| Formula | Symmetry | System | Theory | Remark | Substitution energy [eV] |
|---|---|---|---|---|---|
| Si6Ge5Sn | P3m1 | B substituting for Si (site 3 of 6), 1 in 18 | GGA-PBE | doubtful: it includes the strain energy of another functional's geometry | 0.74 |
| TlAlPAs | R3m | Ti at the Tl position (TiTl) (next to 1 As and 3 P), sublattice concentration 1/8 | DFT-LDA | doubtful: it includes the strain energy of another functional's geometry | -1.02 |
| ordered Cd₀.₅Zn₀.₅S | P-4m2 | Ag at the Cd position (AgCd), sublattice concentration 1/8 | GGA-PBE | - | 1.87 |
| CdI2-type HfSe₂ | - | Bi at the Se position (BiSe), sublattice concentration 1/18 | vdW-DF-C09 | doubtful: it includes the strain energy of another functional's geometry | 2.83 |
| NiO | R-3m | Cu at the Ni position (CuNi), sublattice concentration 1/14 | GGA-PBEsol | doubtful: it includes the strain energy of another functional's geometry | 0.47 |
| Sc₅AlN₆ | C2/m | Hf at the Sc position (HfSc) (site 1 of 3), sublattice concentration 1/15 | PW91 | doubtful: it includes the strain energy of another functional's geometry | -0.32 |
| Ta2NbC3 | P-3m1 | W substituting for Nb, 1 in 4 | PW91 | doubtful: it includes the strain energy of another functional's geometry | 1.66 |
| hexagonal Cr₂N | - | C at the N position (CN) (site 1 of 2), sublattice concentration 1/9 | GGA-PBEsol | - | 1.21 |